Computed values

Compound & System & Theory & Remark & Result \\
\hline
clean Mo(110) & Mo(CO)6 adsorbed on a full inhibitor layer of 1-octanethiol (bound by OctSH → C8H17S* + ½ H2; 5.9 per nm²), less one molecule per cell,, 1.54 nm² surface unit cell & rev-vdW-DF2//r²SCAN+rVV10 & not checked against measurements; the reference layer relaxed to a lower form & adsorption energy of the intact molecule, negative when bound -0.25 eV \\
breakdown of Al(CH3)F2 already adsorbed on tungsten (110) into AlF2* and CH3* & - & harmonic transition-state theory on rev-vdW-DF2 & this method missed its lab check on barriers; no saddle, as the path falls straight to the products & log10(kf/s⁻¹) at 200 °C 13.0; log10(kf/s⁻¹) at 300 °C 13.0; log10(kf/s⁻¹) at 400 °C 12.9; log10 of the reverse rate coefficient in s⁻¹ per surface site at 300 °C, for unit coverages of the reacting species 9.6; log10 of the reaction probability per gas-surface collision at 300 °C 0.0 \\
In-Ga-O in the amorphous phase (In:Ga at. ratio 1:1) & O atom (bonded to 2 In and 1 Ga at 1.83 to 2.15 Å), undefected host, quenched structure no. 4 & r2SCAN & such values missed their lab check; a learned potential made the glass & oxygen-17 quadrupolar coupling C_Q 4.67 MHz; electric field gradient asymmetry parameter 0.66 \\
aqueous equilibrium [Ru(H2O)6]³⁺ + C6H6NO6³⁻ ⇌ [Ru(C6H6NO6)(H2O)2] + 4 H2O & ligand, in any protonation state: nitrilotriacetate & r²SCAN-D4/SMD//B3LYP-D4 with 12 explicit outer waters & the same calculation in ωB97M-V/SMD missed its lab check; the method's mean absolute error on like measurements is 1.9 log units & log10 K_assoc at T = 25 °C 29.7 \\